[r2SCAN+rVV10] PtSSe/HfS2 stack with the upper layer slid 5/12 of the long diagonal away from AbC CbA stacking, PtSSe uppermost in S-Pt-Se order from the bottom, sites lettered from the bottom, anions in capitals, strained to a common lattice, AbC AcB is at 1/3 (remark: not checked against measurements): E_tot − E_tot(AbC AcB stacking) = 10.13 meV per unit cell, interlayer distance between facing atomic planes = 3.069 Å, electrostatic potential step Δφ across the slab (vacuum above minus below) = 669.6 mV
[HSE06 ΔSCF] bilayer of a-HfO2 on top of a-In2O3, In atom (bonded to 5 O at 2.08 to 2.19 Å; 2.7 Å from the defect's centre; 3.5 Å into the amorphous In2O3 from the interface) at interstitial H (charge +1; 2.1 Å into the amorphous In2O3 from the interface) in a stack (remark: atoms' shifts narrowly missed their lab check; one small model of the interface): In 3d chemical shift relative to the same atom in the absence of the defect = 0.40 eV